CsHgScSe₃ in #63 | r2SCAN+rVV10 | static dielectric constant ε_0: 24.4
KI2O5F in Pc | r2SCAN | net spin moment: 0.00 μ_B/atom
Cs₂TlIrF₆ in #225 | r2SCAN | V/N: 20.0 Å^3/atom
NbS2Cl2 in C2/m | r2SCAN | conduction-band density of states effective mass: 2.11 m_0 | smallest principal value of the conduction-band effective mass tensor: 1.12 m_0 | maximum directional electron effective mass: 4.27 m_0 | splitting between the lowest and next conduction bands at the conduction band minimum: 0.60 eV | valence-band DOS effective mass: 4.81 m_0 | minimum eigenvalue of the hole effective-mass tensor: 1.39 m_0
Li2Zn5 in P6/mmm | r2SCAN+rVV10 | net spin moment: 0.00 μ_B/atom
Pd₇Be in #155, wavelength: 633, thickness: 10 | r2SCAN | plasma energy (minimum over polarisation directions): 2.37 eV | ratio of the two largest principal plasma energies (smaller/larger): 1 | power reflection coefficient at 633 nm: 64 % | plasmonic quality factor −ε_1/ε_2 at 633 nm: 0.37 | color coordinate L*: 83 | redness (a*): 0.00
GaSi2As in R3m | an independent-particle absorption spectrum (r2SCAN, shifted to HSE06's gap) | electronic contribution to the relative permittivity at the independent-particle level: 10.90 | IPA birefringence Δn(0) in the static limit: 0.116 | static refractive index in the independent-particle approximation: 3.30 | spread in the absorption edge across light polarizations: 0.74 eV | computed optical absorption edge minus bandgap: 0.71 eV
TlNbTeO₅ in #9 | r2SCAN+rVV10 | crystal density: 6.61 g/cm³ | formation energy ΔE_cp relative to the most competing phases: 23 meV atom⁻¹ | cohesive energy: 5.11 eV per atom
Li₂PdSn in #216 | phonons alone in r2SCAN, at 300 K | electron mean free path λ at room temperature (r2SCAN): 11.5 nm
HfSeS in #156 | r2SCAN+D4 | minimum VB1–VB2 splitting over states near the VBM: 0.00 eV | minimum eigenvalue of the hole effective-mass tensor: 0.27 m_0 | largest principal effective mass of holes: 4.26 m_0 | VB1–VB2 splitting at the VBM: 0.00 eV
Li₂CaSiO₄ (lithium calcium silicate) in #121, temperature: 300 | Boltzmann equation in r2SCAN | lattice thermal conductivity (κ_xx + κ_yy + κ_zz)/3 at room temperature in r2SCAN: 7.91 W m-1 K-1 | lattice contribution to the thermal conductivity along the least conducting axis at room temperature, calculated by solving the BTE with the r²SCAN functional: 5.84 W m-1 K-1 | ratio of maximum to minimum directional lattice thermal conductivity at room temperature from the Boltzmann transport equation with the r2SCAN functional: 1.53 | mean phonon Γ/ω at room temperature (r2SCAN BTE): 1.7 % | off-diagonal share of the lattice thermal conductivity at room temperature from r2SCAN Boltzmann transport: 5 %
BaAuPbSn in Cmcm | PBEsol | formation energy per atom: -0.57 eV per atom
SrPd₃B in #221 | PBE | crystal density: 8.21 g/cm³ | formation energy ΔE_cp relative to the most competing phases: 94 meV atom⁻¹ | cohesive energy: 4.25 eV per atom | DOS at E_F: 0.85 per eV per atom
Cu₂GaAlSe₄ in #82 | HSE06 | computed smallest valence-to-conduction band separation at the same k-point: 1.78 eV
RaBeO₂ in #64 | r2SCAN | CBM effective mass: 0.39 m_0
NaCrFeAs₂ in #119 | r2SCAN | crystal density: 4.93 g/cm³ | formation energy ΔE_cp relative to the most competing phases: 89 meV atom⁻¹ | cohesive energy: 3.31 eV per atom | DOS at E_F: 0.43 per eV per atom